Simulation summary

1. ordered Ge₀.₇Sn₀.₃ (Imm2, #44): DFT (PBE) (remark: doubtful: it includes the strain energy of another functional's geometry) E_form 0.0 eV/atom